Simulation summary

* ScGe2InTe5 in P3m1: rev-vdW-DF2 E<sub>form</sub> -0.4 eV/atom
* BaSr2Zr3O9 in P-3m1: DFT-PBE (remark: doubtful: it includes the strain energy of another functional's geometry) E<sub>form</sub> -3.3 eV/atom
* SnHfS<sub>3</sub>Se, nanosheet: DFT-PBEsol E<sub>form</sub> -0.9 eV/atom
* SnCdZn4O6 in Cm: DFT (r2SCAN) (remark: doubtful: it includes the strain energy of another functional's geometry) E<sub>form</sub> -1.4 eV/atom
* B<sub>3</sub>AlN<sub>2</sub>Sb<sub>2</sub> in #156: DFT-PBE E<sub>form</sub> 0.2 eV/atom
* ordered Si<sub>0.5</sub>Ge<sub>0.4</sub>Sn<sub>0.1</sub> in #160: DFT-PBE E<sub>form</sub> 0.1 eV/atom
* ReWS<sub>2</sub>Se<sub>2</sub> in #6: DFT-PBE (remark: doubtful: it includes the strain energy of another functional's geometry) E<sub>form</sub> -0.5 eV/atom
* CaAuNiP2 in I-4m2: DFT-PBE (remark: doubtful: it includes the strain energy of another functional's geometry) E<sub>form</sub> -0.5 eV/atom
* ordered Nb<sub>0.25</sub>Ta<sub>0.75</sub> in #10: PET-OMAD-S (machine-learned potential) E<sub>form</sub> 0.0 eV/atom
* ZrGeO<sub>4</sub> in #125: LAK (remark: doubtful: it includes the strain energy of another functional's geometry) E<sub>form</sub> -2.8 eV/atom
* GeSe<sub>2</sub> in #137: PBE+D3 E<sub>form</sub> -0.2 eV/atom; vs expt.: GeSe2 (phase not stated): formation enthalpy = -93.2 kJ/mol (single crystal, 298.15 K, mean of two discrepant calorimetric methods, uncertainty 12 kJ/mol, fluorine combustion)
* CoNaO<sub>2</sub> in #59: vdW-DF-cx (remark: doubtful: it includes the strain energy of another functional's geometry) E<sub>form</sub> -1.4 eV/atom
* rock-salt LaN in Fm-3m: DFT-PBE E<sub>form</sub> -1.3 eV/atom; vs expt.: formation enthalpy = -299.4 kJ/mol, or -1.552 eV/atom (298 K)
* CdSnO<sub>2</sub> in #99: r²SCAN+D3(BJ) E<sub>form</sub> -1.1 eV/atom
* VHfSi<sub>2</sub> in #47: PET-MAD-S 1.6 (machine-learned potential) E<sub>form</sub> -0.3 eV/atom
* ordered Hf<sub>0.75</sub>Ti<sub>0.25</sub>N in #166: rVV10 (remark: doubtful: it includes the strain energy of another functional's geometry) E<sub>form</sub> -1.8 eV/atom
* ZnSiSe3 in R3c: DFT-PBE E<sub>form</sub> -0.2 eV/atom
* SnMgN<sub>2</sub> in #46: optB88-vdW (remark: doubtful: it includes the strain energy of another functional's geometry) E<sub>form</sub> 0.0 eV/atom
* Ru<sub>2</sub>PbSrO<sub>6</sub> in #51, Pmma order with 33% unlike pairs: r²SCAN+rVV10 (remark: doubtful: it includes the strain energy of another functional's geometry) E<sub>form</sub> -1.6 eV/atom
* Bi<sub>2</sub>AgRbO<sub>4</sub> in #5: DFT-PBE E<sub>form</sub> -1.0 eV/atom
* CdTi in #166: SCAN (remark: doubtful: it includes the strain energy of another functional's geometry) E<sub>form</sub> 0.1 eV/atom
* CSi3O8 in Cmmm: DFT (r2SCAN) (remark: doubtful: it includes the strain energy of another functional's geometry) E<sub>form</sub> -1.9 eV/atom
* Al<sub>8</sub>Te<sub>3</sub>Se<sub>2</sub>S<sub>3</sub> in #99: DFT-PBE E<sub>form</sub> -0.2 eV/atom
* VTaLi<sub>2</sub>Se<sub>6</sub> in #146: DFT-PBEsol E<sub>form</sub> -0.7 eV/atom